DFT results

1. Mg2VO3 in P-3m1: r²SCAN+U magnetization M 0.00 μB/atom
2. NdP5 in P2_1/m, (10-1)-oriented surface: r²SCAN surface formation energy 0.78 J/m^2